Computed values

Calculations on SrPd₂Zn₄ (P4₂/mnm, No. 136) with r2SCAN yield a bulk modulus K of 89 GPa.
Calculations on Zr₄Zn₂S (Fd3̄m, No. 227) with r2SCAN yield an enthalpy of formation of -0.7 eV/atom.
Calculations on the (100) facet of La₄Ge₅Si₂ (P2/m, No. 10) with r2SCAN yield a WF of 4.2 eV.
With r2SCAN+U, we obtain for manganese orthosilicate olivine an enthalpy of formation of -2.5 eV/atom. In the lab, it shows a formation enthalpy of -1730.5 kJ/mol, or -2.5622 eV/atom (298 K).